Simulation summary

HISS gives an As dangling bond (backed by one Al, one Ga and one In) with added Cl near the interface of Al2O3 on As-terminated In0.5Ga0.5As(001) (1.1 Å into the In0.5Ga0.5As from interface 1, the upper As-terminated (001) face of In0.5Ga0.5As against Al2O3) (remark: one site in one model; shallow levels aren't counted; a lower structure may be missing; the passivant doesn't stay bonded at the defect; the defect moves or rebonds away from this site) a thermodynamically stable charge state for all Fermi levels in the In₀.₅Ga₀.₅As gap of 0.00 e.
rev-vdW-DF2 with HSE06 band edges predicts that I_S in Ge₄SeS₃ in P-1, no. 2 (ordered alloy, Wyckoff site 2i with 3 Ge neighbors at an average distance of 2.43 Å, chemical potentials of the pure elements) (remark: not converged with the cell's size; not checked against measurements) has a defect formation enthalpy with the Fermi energy at midgap of 1.07 eV and a most stable charge state with the Fermi level at midgap of 1 e.
r2SCAN ΔSCF on r2SCAN+rVV10 geometries gives a surface Pt atom (bonded to H and 9 Pt; level with the adsorbate-free surface's top heavy atom; one of 5 alike) beside reacted AsH3 (split into As (on Pt) and 3 × H (on Pt)) on adsorbate-free Pt (111) facet (θ = 0.94 nm⁻²) (remark: its lab check passed, but had no case like this; other products may be lower) a Pt 4f7/2 BE (vs. E_F, one-point calibration to experiment) of 70.92 eV, an E_B(Pt 4f7/2) − E_B(substrate Pt 4f7/2) of -0.14 eV, a ΔBE_initial(Pt 4f7/2) vs. substrate peak of -0.34 eV and a relaxation contribution to the Pt 4f7/2 chemical shift with respect to the substrate peak of 0.20 eV.
HSE06 on r2SCAN geometries predicts that a Ga atom (bonded to 4 O; to 5 O without the defect; 2.24 Å from the defect) at an O vacancy (charge +2; the missing O was bonded to 3 Ga; nearest metals Ga at 2.0 Å, Ga at 2.2 Å, Ga at 2.6 Å, Ga at 3.1 Å and Ga at 3.4 Å) in Ga₂O₃ in the amorphous phase (remark: such values missed their lab check; a learned potential made the glass) has a ⁷¹Ga quadrupole coupling C_Q (eQV_zz/h) of 14.9 MHz.